Computed values

PBEsol predicts that neutral antisite Sn on the Ag sublattice in cubic MgAgSn (F-43m) (24-atom simulation cell, with respect to the elemental phases) (remark: doubtful) has a ΔEf of 0.46 eV. PBEsol predicts that a Sn substitutional on Nb in tetragonal KNaEuNbO5 (P4/nmm) (1 out of 4) has a total magnetic moment per cell of 23 μ_B and a maximum local spin moment of 6.009 μ_B. HSE06 gives a 2D sheet of monoclinic ordered MoSe0.5Te1.5 (C2/m) (2 layers thick) a VBM depth below vacuum of 5.43 eV. PBEsol gives the (100) face of monoclinic IrCo2 (C2/m) (8.9 Å thick layer) an electron work function of 5.13 eV. r²SCAN+SOC predicts that the (010) face of monoclinic Ti3InN (C2/m) (4.1 Å thick layer) (remark: doubtful: it includes the strain energy of another functional's geometry) has a γ_surf of 1.70 J m-2. PBEsol predicts that the (100) face of monoclinic NbW4 (C2/m) (13.0 Å thick layer) has a density of states N(E) averaged over approximately EF ± 0.2 eV of 0.611 states/eV per atom. PBEsol gives the (001) surface of Co6Cu (C2/m) (22.0 Å film) an electron work function of 4.58 eV. PBEsol predicts that orthorhombic RuCo2NiRh2Al6 (Pmm2) has a formation energy from the elements of -0.79 eV per atom. PET-MAD-S 1.6 (machine-learned potential) gives CdSnBiSb (I212121) a formation energy from the elements of -0.03 eV per atom. rVV10 predicts that a Co substitutional on Ti in 1T-TiS2 (P-3m1) (1 out of 9) has a density of states N(E) averaged over approximately EF ± 0.4 eV of 0.314 states/eV per atom. WC predicts that monoclinic ordered Cd0.5Hg0.5Se (Cm) has an atomic volume of 28.2 Å³ per atom. PBEsol gives a neutral As-site vacancy in cubic IrAsTe (P213) (48-atom simulation cell, with respect to the elemental phases) a ΔEf of 3.98 eV.